Simulation summary

Q: What does DFT-HSE06 give for monoclinic Ba4Br2Si3 (space group P21/c)?
A: The calculated Eg is 0.70 eV.